Q: What does r2SCAN+rVV10+SOC give for InGaB2N4 (R3m)?
A: The formation energy is -0.30 eV/atom.

Task: estimate the DFT-PBEsol result for Y4Ti4Pb3Ge (I4mm).
Answer: formation energy -0.45 eV/atom

Task: estimate the r2SCAN+D3(BJ)-ATM result for SrCaCdTeO6 (Cm) (remark: doubtful: it includes the strain energy of another functional's geometry).
Answer: formation energy -2.20 eV/atom

Q: What does DFT-r2SCAN give for CaCu2GaGe (I4mm)?
A: The formation energy is -0.38 eV/atom.

Q: What does DFT (LDA) give for Ca3NbVO8 (Cm)?
A: The formation energy is -3.20 eV/atom.

Q: What does DFT-r2SCAN give for Hf3TaP4 (P3m1)?
A: The formation energy is -1.25 eV/atom.

Task: estimate the DFT-HSE06 result for LiBaScP2 (I-4m2).
Answer: formation energy -1.26 eV/atom

Task: estimate the DFT-HSE06 result for TiCuAl2 (P4mm) (remark: doubtful: it includes the strain energy of another functional's geometry).
Answer: formation energy -0.19 eV/atom

Q: What does DFT-r2SCAN give for Sr2CuZn (R3m)?
A: The formation energy is -0.15 eV/atom.

Task: estimate the DFT (LDA) result for In5As4Sb (I-4) (remark: doubtful: it includes the strain energy of another functional's geometry).
Answer: formation energy -0.17 eV/atom

Q: What does DFT-PBEsol give for Y2AuAg (Fm-3m)?
A: The formation energy is -0.61 eV/atom.

Q: What does DFT-r2SCAN give for Ga2Al2N3P (P3m1)?
A: The formation energy is -0.85 eV/atom.

Q: What does PBEsol+D3(BJ) give for In3Ga2P3Bi2 (R3m) (remark: doubtful: it includes the strain energy of another functional's geometry)?
A: The formation energy is 0.00 eV/atom.

Q: What does PET-OMAD-S (machine-learned potential) give for Pt3S2Se4 (Cm) (remark: doubtful: it includes the strain energy of another functional's geometry)?
A: The formation energy is -0.41 eV/atom.

Task: estimate the PBEsol+D3 result for Sr4PBiO (I4mm).
Answer: formation energy -1.73 eV/atom

Task: estimate the DFT-PBEsol result for BaSr2S3 (Immm).
Answer: formation energy -1.99 eV/atom

Q: What does DFT-r2SCAN give for CoNiVSi3 (I212121)?
A: The formation energy is -0.44 eV/atom.

Task: estimate the optB88-vdW result for TaZrVN3 (P-6) (remark: doubtful: it includes the strain energy of another functional's geometry).
Answer: formation energy -1.30 eV/atom

Task: estimate the BEEF-vdW result for Y3SbS2 (Immm) (remark: doubtful: it includes the strain energy of another functional's geometry).
Answer: formation energy -1.69 eV/atom

Task: estimate the r2SCAN+rVV10 result for Mo2SnS2Se4 (P3m1).
Answer: formation energy -0.55 eV/atom

Task: estimate the r2SCAN+SOC result for Pt5Ag (Cmmm) (remark: doubtful: it includes the strain energy of another functional's geometry).
Answer: formation energy 0.02 eV/atom

Q: What does SevenNet-0 (machine-learned potential) give for Ca2AlTaO6 (Fm-3m)?
A: The formation energy is -3.06 eV/atom.

Q: What does DFT-HSE06 give for BePbSn2Te4 (P2/m) (remark: doubtful: it includes the strain energy of another functional's geometry)?
A: The formation energy is -0.12 eV/atom.

Q: What does optB86b-vdW give for WVO4 (Imm2) (remark: doubtful: it includes the strain energy of another functional's geometry)?
A: The formation energy is -2.07 eV/atom.